Calculated properties

## TiSi2O6 in the amorphous state, reaction Ti-O + H2O → Ti-OH + H-O of one molecule with one Ti-O bond, at one 1.81 Å bond picked as typical, with the attacked Ti bonded to 4 O, and the leaving O to 1 Si and 1 Ti at an angle of 155° to the bond, at the transition state
r²SCAN+rVV10 results
remark: a learned potential made the glass; the attacked bond doesn't fully break
imaginary frequency (rest of the glass fixed): 634 1/cm
internuclear distance r between the attacked titanium and the leaving oxygen: 2.12 Å
Ti–O distance (attacked atom to the molecule's O): 1.96 Å
separation of the migrating hydrogen from the molecule-derived oxygen: 1.24 Å
leaving O–transferred H separation: 1.17 Å

## hydrogenated amorphous carbon with 36 atomic percent hydrogen (simulated as C96H54), reaction C=C + H2O → C(OH)-CH of one molecule with one C=C bond, at one 1.34 Å bond picked for a low transition state, with the attacked C bonded to 3 C, and the double bond's other C to 1 H and 2 C at angles of 116° and 128° to the bond, at the transition state
r²SCAN+rVV10 results
remark: the glass is a bond-switching model
imaginary frequency (rest of the glass fixed): 1236 1/cm
distance from the attacked C to the double bond's other C: 1.43 Å
C–O distance (attacked atom to the molecule's O): 2.31 Å
separation of the migrating hydrogen from the molecule-derived oxygen: 1.45 Å
distance from the double bond's other C to the transferred H: 1.22 Å